First-principles data

Crystal & Symmetry & System & Functional & Remark & Result \\
\hline
interstitial H atom close to the interface between Al$_2$O$_3$ and 4H-SiC(0001) & - & 4.8 Å into the 4H-SiC from interface 2, the C face, (000-1), of 4H-SiC against Al2O3, bonded to 1 C + 1 Si at charge +1, bonded to 3 Si at charge -1 & hybrid DFT (HSE06) & one site in one model; a metastable level; this method missed its lab check; includes rebonding & mass-weighted atomic displacement on charge capture or emission, ΔQ (+1/0) 1.7 amu^½ Å \\
free-standing (101) slab of polar orthorhombic (Pca21) HfO$_2$ with 8 cation layers & - & c-axis polarization, per 36 Å² cell: 2 extra OH⁻ on the positive side, 2 extra H⁺ on the negative side & r2SCAN on r2SCAN+rVV10 geometries & not checked against measurements; sensitive to the arrangement of H & E$_{vac}$(P+ face) − E$_{vac}$(P− face) 0.00 eV \\
beta-Si3N4 & P63/m & Mn on Si's site, charge +1, spin 1, about Cs symmetry, nucleus: N with 2 Si at 1.75 to 1.76 Å and 1 Mn at 1.78 Å, 1.78 Å from the atom with the most spin, mean of 2 alike & r2SCAN on HSE06 geometries & - & ¹⁴N quadrupole coupling constant e²qQ/h -1.78 MHz; site spin magnetisation (Voronoi-cell integration) 0.061 electrons \\
H-covered Si(110) with one adatom bound to each topmost Si & - & etch step (*Si)(*SiH)2Si(OH) + HF(g) → (*Si)(*SiH)SiF(OH) + *SiH2 (HF breaking the Si-Si chain bond), 1.25 nm² surface cell & rev-vdW-DF2//r2SCAN+rVV10 & r2SCAN+rVV10 missed its lab check on barriers & E(TS) − E(adsorbed reactants) 1.76 eV; saddle-point energy relative to the separated-reactant asymptote 1.33 eV; energy barrier for the reverse reaction 1.47 eV \\
gas-phase dissociative electron attachment e⁻ + CoCp(CO) → Co(CO) + Cp⁻ & - & - & PBE0-D3(BJ)//ωB97X-D3(BJ) & not checked against measurements & thermodynamic energy threshold E$_{thr}$ at 0 K 2.11 eV \\
a-Ta$_2$O$_5$ (4.7 OH/nm²) & - & reaction Ru(tmm)(CO)3 → Ru(tmm)(CO)2* + CO (Ru(tmm)(CO)3 = tricarbonyl(trimethylenemethane)ruthenium) at a full inhibitor layer of butanethiol (bound by BuSH + OH* → C4H9S* + H2O; 3.1 per nm²), less one molecule per cell,, 1.27 nm² supercell & rev-vdW-DF2//r2SCAN+rVV10 & not checked against measurements; an unconfirmed saddle; one patch of a glass that a learned potential made; the slab has a lower form & ΔE‡ relative to the separated reactants 1.28 eV; E$_{TS}$ − E$_{IS}$, with the adsorbed state as initial state (IS) 2.17 eV; shift of the transition-state energy by the inhibitor, inhibited less uninhibited surface, each at its best site 0.39 eV \\
trigonal Ta$_2$C & P$\bar{3}$m1 & vacancy-mediated migration of Cu, on the Ta sublattice, in a pair with one Ta vacancy & DFT (r2SCAN) & - & Q$_B$(Cu, TS) from Bader charge analysis -0.15 e; μ(Cu) at the transition state 0.0 μ_B; relaxation volume at the saddle point -6.5 Å^3; shortest Cu–C separation in the transition-state geometry 2.22 Å \\
the aqueous cleavage of the Ge-O bond of Ge(OH)3-OH by HCl & - & 3 further explicit waters, etchant at 1 mol/L, its parts already together, associative path & ωB97M-V/C-PCM//B3LYP-D4 & this method missed its lab check; the change with temperature is unreliable & log10 of the pseudo-first-order Eyring rate constant per bond in s⁻¹ at 80 °C and 1 mol/L preassociated etchant 8.3 \\
the aqueous cleavage of the Si-N bond of Si(OH)3-NHBH2 (a cluster model of SiBN) by water (helped by H3PO4) & - & 3 further explicit waters, etchant at 1 mol/L, direct path with no adduct & B3LYP-D4/C-PCM & this method missed its lab check; ωB97M-V's Si-N barriers are far below those from measured etch rates & ΔG at 25 °C from the lower to the upper of the two points defining the ωB97M-V barrier 95.5 kJ mol⁻¹ \\
gas-phase reaction MgPh2 → MgPh + Ph & - & - & CCSD(T)//PBE0-D3(BJ) & not checked against measurements & bond strength as the dissociation enthalpy at T = 298 K 306.9 kJ mol⁻¹ \\
TaN & P-6m2 & WC-type structure, under a constant hydrostatic tension of 2 GPa, in tension along [0001], other stresses relaxed, stress and strain counted from the hydrostatic state & DFT (r2SCAN) & - & ΔH at tensile strain ε = 1% 2.6 meV/atom; ΔH at tensile strain ε = 2.5% 16.1 meV/atom; ΔH at tensile strain ε = 5% 61.8 meV/atom; ΔH at tensile strain ε = 7.5% 133.6 meV/atom; ΔH at tensile strain ε = 10% 228.5 meV/atom; ΔH at tensile strain ε = 12.5% 343.7 meV/atom \\
gaseous SiCl(NH2)3 & - & name: triaminochlorosilane & PBE0-D3(BJ)//ωB97X-D3(BJ) & not checked against measurements & vertical ionisation energy (VIE) 9.21 eV; adiabatic ionization energy 8.72 eV \\
isolated neutral F–Fe atom pair & - & lowest-energy spin-unrestricted solution found & scalar-relativistic Hartree-Fock & unlike r2SCAN's & difference between the numbers of majority- and minority-spin electrons at 0.25 Å 3; difference between the numbers of majority- and minority-spin electrons at 1.3 Å 5; difference between the numbers of majority- and minority-spin electrons at 1.4 Å 5; difference between the numbers of majority- and minority-spin electrons at 1.5 Å 5 \\
reaction 3 MoBr4(g) + 1/2 Si2Cl6(g) + 15/2 H2(g) → Mo3Si(s) + 12 HBr(g) + 3 HCl(g) & - & - & ωB97M-V with measured sublimation enthalpies and rev-vdW-DF2's formation energy of the solid & this method missed its lab check & enthalpy of reaction at 298 K -0.05 eV \\
gaseous SiF⁻ & - & triplet, anion of: fluorosilylidyne radical & B2GP-PLYP-D3(BJ)//ωB97X-D3(BJ) & the singlet is spin-contaminated, so the true gap is probably about twice this & singlet–triplet electronic energy gap (E$_S$ − E$_T$) 0.21 eV \\
a-InGaZnO$_4$ at a low density of 5.53 g/cm³ & - & O atom (of a hydroxyl; neighbours Ga at 1.88 Å (which has 4 O), Zn at 2.09 Å (4 O), Zn at 2.12 Å (5 O); H at 0.976 Å; 0.98 Å from the defect) at interstitial H (charge +1; as a hydroxyl; nearest metals Ga at 2.3 Å, Zn at 2.6 Å, Zn at 2.7 Å, Ga at 2.9 Å and In at 3.1 Å) & HSE06 on r2SCAN geometries & such values missed their lab check; a learned potential made the glass & nuclear quadrupole coupling constant C_Q of ¹⁷O -6.00 MHz; quadrupolar asymmetry parameter η$_Q$ 0.77 \\
unmodified copper (111) & - & ordered monolayer of the thiol C18H38S (R-SH → RS* + ½ H2, R = octadecyl), 1-molecule cell, 4.55 molecules/nm² & optB88-vdW on rev-vdW-DF2 geometries & not checked against measurements; noisy by about 0.05 eV & WF of the uncoated surface 5.08 eV \\
tBuOH adsorbed on α-cristobalite SiO2(101) with 2.4 OSiMe3 and 2.4 OH per nm² & - & associative (non-dissociative) adsorption at 0.61 nm⁻² & ωB97M-V//r2SCAN+rVV10 & not checked against measurements; distant slab atoms move, so it may depend on the cell's size; one of several forms of this termination & E$_{ad}$ (negative values indicate attraction to the surface) -0.75 eV \\
Ti(CH$_3$)Cl$_3$ + Si$_2$H$_6$ → Ti(SiH$_3$)(CH$_3$)Cl$_2$ + SiH$_3$Cl (silylation, gas phase) & - & - & r2SCAN-D4//ωB97X-D3(BJ) & not checked against measurements & activation enthalpy ΔH‡ at 298 K for the singlet pathway from isolated reactants 170.3 kJ mol⁻¹ \\
dissociation of adsorbed BCl$_2$ into adsorbed BCl and Cl on W(110) & - & - & harmonic transition-state theory on optB88-vdW//rev-vdW-DF2 & the same calculation in rev-vdW-DF2 missed its lab check on barriers & log10(k$_f$/s⁻¹) at 200 °C 12.6; log10(k$_f$/s⁻¹) at 300 °C 12.7; log10(k$_f$/s⁻¹) at 400 °C 12.7; log10 of the reverse reaction rate per site in s⁻¹ at unit coverages and 300 °C 1.8 \\
3C-SiC & F$\bar{4}$3m & native C interstitial (C$_\text{i}$), 3C polytype, charge +1, spin 1/2, about D2 symmetry, nucleus: Si with 4 C at 1.83 to 1.87 Å, 1.83 Å from the atom with the most spin, mean of 4 alike & hybrid DFT (HSE06) & the isotropic part lacks core polarization & isotropic hyperfine constant a(²⁹Si) -48.8 MHz; b(²⁹Si) (A∥ = a + 2b) -4.90 MHz \\
polar o-phase (Pca21) Hf$_{0.5}$Zr$_{0.5}$O$_2$ containing uncompensated O vacancies at a site concentration of 1.56% & - & (001) film under -2% biaxial strain, one quasirandom Hf$_{16}$Zr$_{16}$O$_{63}$ supercell, lowest of the unconstrained polarization-reversal paths found, 32 f.u. reversed & DFT (LDA) & not checked against measurements; the path passes a structure below both polar states; a path that begins at a vacancy wasn't tried & activation barrier for ferroelectric switching 32.7 meV per formula unit \\
the gas-phase dissociation TaF → Ta + F & - & - & ωB97M-V//ωB97X-D3(BJ) & not checked against measurements; includes a large, rough spin-orbit shift; an atom's spin-orbit lowering may be too small & 0 K bond dissociation energy 5.91 eV \\
cubic ordered Si$_{0.5}$Ge$_{0.5}$ & F$\bar{4}$3m & Si PKA, one 10.9 eV recoil event along [0.34 0.92 -1] in a 144-atom cell at 0 K, 4-fold coordinated by Ge, launched 49° from the vector to a bonded neighbour, initial line of flight passing 1.0 Å from the Si atom 3.8 Å ahead & r2SCAN molecular dynamics & - & distance of the primary knock-on atom (PKA) from its initial position at 37.45 fs 2.49 Å; distance of the primary knock-on atom (PKA) from its initial position at 55.83 fs 3.20 Å; distance of the primary knock-on atom (PKA) from its initial position at 82.5 fs 3.79 Å; distance of the primary knock-on atom (PKA) from its initial position at 122.25 fs 4.37 Å; distance of the primary knock-on atom (PKA) from its initial position at 186.83 fs 4.99 Å; distance of the primary knock-on atom (PKA) from its initial position at 276.26 fs 4.88 Å \\